formula & space group & system & theory & remark & result \\
\hline
Zn2Cr3AlSe8 & R-3m & neutral Se vacancy (next to 1 Al, 2 Cr and 1 Zn), 28-atom cell & r2SCAN+rVV10 & - & net spin moment of the cell 19.93 μB; largest spin moment on one atom 3.445 μB \\
Na$_2$BiSbO$_4$ & C2, No. 5 & N-for-O substitution (3-fold site), 1 in 16 & DFT (PBEsol) & - & net spin moment of the cell 1 μB; largest spin moment on one atom 0.260 μB \\
CdI$_2$ (cadmium iodide) & - & neutral vacant Cd site in a sheet, 36-atom cell & r2SCAN+rVV10 & - & net spin moment of the cell 1.988 μB; largest spin moment on one atom 0.170 μB \\
CdAt2 & R-3m & neutral At-on-Cd antisite (site 1 of 2), 24-atom cell & HSE06+D3(BJ) & doubtful & net spin moment of the cell 1 μB; largest spin moment on one atom 0.345 μB \\
TaOCl$_2$Br & C2/m, No. 12 & S-for-Cl substitution (2-fold site), 1 in 12 & r2SCAN+rVV10 & - & net spin moment of the cell 1 μB; largest spin moment on one atom 0.709 μB \\
Sc$_2$InN$_3$ (scandium indium nitride) & Pmmm, No. 47 & neutral vacant Sc site (site 2 of 3), 48-atom cell & r2SCAN+D3(BJ)-ATM & doubtful: the moment doesn't fit the electron count, so bands are partly filled on this k-mesh & net spin moment of the cell 2.187 μB; largest spin moment on one atom 0.372 μB \\
galena (PbS) & Fm-3m & Ni substituting for Pb, 1 in 16 & vdW-DF2 & - & net spin moment of the cell 2 μB; largest spin moment on one atom 1.215 μB \\
rock-salt SnTe & Fm-3m & Nb substituting for Sn, 1 in 16 & HISS & - & net spin moment of the cell 3 μB; largest spin moment on one atom 2.329 μB \\
L12 PtNi$_3$ & Pm-3m, No. 221 & Sc-for-Ni substitution, 1 in 24 & DFT (PBEsol) & doubtful & net spin moment of the cell 16.3 μB \\
CaMgTi$_2$O$_6$ (calcium magnesium titanium oxide) & R3, No. 146 & Cu-for-Mg substitution, 1 in 4 & r2SCAN+D3(BJ)-ATM & - & net spin moment of the cell 1 μB; largest spin moment on one atom 0.669 μB \\
W$_2$S$_3$Te & - & vanadium-for-W substitution (next to 5 S and 1 Te) in a sheet, 1 in 12 & r2SCAN meta-GGA & - & net spin moment of the cell 1 μB; largest spin moment on one atom 0.653 μB \\
delafossite CuAlO$_2$ & R-3m, No. 166 & Ta-for-Cu substitution, 11.1% Ta & r2SCAN meta-GGA & - & net spin moment of the cell 2 μB \\
h-WO$_3$ & P6$_3$/mcm, No. 193 & neutral vacant W site, 24-atom cell & DFT (PBEsol) & doubtful: the moment doesn't fit the electron count, so bands are partly filled on this k-mesh & net spin moment of the cell 3.761 μB; largest spin moment on one atom 0.619 μB \\
ScGa$_3$Al$_2$N$_6$ (scandium gallium aluminum nitride) & R3, No. 146 & neutral vacant Al site (site 1 of 2), 48-atom cell & DFT-LDA & - & net spin moment of the cell 3 μB; largest spin moment on one atom 0.640 μB \\
AlVO4 & P2/c & neutral O vacancy (next to 1 Al and 2 V), 24-atom cell & r2SCAN meta-GGA & - & net spin moment of the cell 2 μB; largest spin moment on one atom 0.746 μB \\
Cs$_2$Li$_3$I$_5$ (cesium lithium iodide) & C2/m, No. 12 & Te-for-I substitution (3-fold site), 20% Te & WC & - & net spin moment of the cell 1 μB; largest spin moment on one atom 0.323 μB \\
RbScTl2Cl6 & R3 & Ni substituting for Tl (site 1 of 2), 1 in 6 & BEEF-vdW & - & net spin moment of the cell 1 μB; largest spin moment on one atom 0.926 μB \\
K$_4$H$_3$Cl & Cmmm, No. 65 & neutral vacant K site (next to 1 Cl and 5 H), 48-atom cell & optB86b-vdW & - & net spin moment of the cell 1 μB; largest spin moment on one atom 0.049 μB \\
Mn$_6$ZnGeN$_2$ & P4/mmm, No. 123 & Co-for-Zn substitution, 1 in 4 & HSE06 hybrid DFT & - & net spin moment of the cell 89.83 μB; largest spin moment on one atom 3.556 μB \\
Cd4HgS3Te2 & Cm & neutral Cd vacancy (next to 3 S and 1 Te), 30-atom cell & PBEsol+D3 & doubtful & net spin moment of the cell 0.012 μB \\
Ti5Pt5Ge2Si3 & Imm2 & V substituting for Ti (site 1 of 3), 1 in 10 & r2SCAN0 & - & net spin moment of the cell 1 μB; largest spin moment on one atom 1.526 μB \\
PbVO$_3$Cl & Pnma, No. 62 & neutral vacant O site (2-fold site), 48-atom cell & r2SCAN meta-GGA & - & net spin moment of the cell 2 μB; largest spin moment on one atom 0.391 μB \\
NaGaBr4 & Pnma & neutral Na vacancy, 24-atom cell & DFT (PBEsol) & doubtful: the moment doesn't fit the electron count, so bands are partly filled on this k-mesh & net spin moment of the cell 0.811 μB; largest spin moment on one atom 0.096 μB \\
Zn$_2$In$_3$AlO$_8$ (zinc indium aluminum oxide) & R-3m, No. 166 & Pb-for-In substitution, 1 in 6 & DD-r2SCANH & doubtful & net spin moment of the cell 0.500 μB; largest spin moment on one atom 0.113 μB \\
tetragonal SrTiO$_3$ & I4/mcm, No. 140 & Re-for-Sr substitution, 1 in 8 & DFT (PBEsol) & doubtful: the moment doesn't fit the electron count, so bands are partly filled on this k-mesh & net spin moment of the cell 2.562 μB; largest spin moment on one atom 1.177 μB \\
SiGe & Cm, No. 8 & Mn-for-Si substitution (next to 3 Ge and 1 Si), 1 in 18 & DFT (PBEsol) & - & net spin moment of the cell 3 μB; largest spin moment on one atom 2.978 μB \\
LiNbO3-type ZnSnO$_3$ & R3c, No. 161 & Ca-for-Sn substitution, 1 in 8 & DFT-LDA & - & net spin moment of the cell 1.999 μB; largest spin moment on one atom 0.163 μB \\
Sr$_2$HfSnO$_6$ (strontium hafnium tin oxide) & P2$_1$/c, No. 14 & neutral vacant Sr site, 40-atom cell & r2SCAN meta-GGA & - & net spin moment of the cell 2 μB; largest spin moment on one atom 0.180 μB \\
In$_2$BP$_3$ & I-4m2, No. 119 & Fe-for-In substitution, 1 in 10 & mBEEF & doubtful & net spin moment of the cell 1 μB \\
wolframite-type MgMoO$_4$ & P2/c, No. 13 & In-for-Mg substitution, 1 in 4 & DFT-LDA & doubtful & net spin moment of the cell 0.167 μB; largest spin moment on one atom 0.067 μB \\
SrCo$_4$O$_8$ (strontium cobalt oxide) & R-3m, No. 166 & neutral Co self-interstitial, 26-atom cell & HSEsol & - & net spin moment of the cell 4.995 μB; largest spin moment on one atom 2.590 μB \\
K$_2$PdF$_6$ (potassium palladium fluoride) & P-3m1, No. 164 & neutral vacant K site, 27-atom cell & DFT-LDA & - & net spin moment of the cell 1 μB; largest spin moment on one atom 0.126 μB \\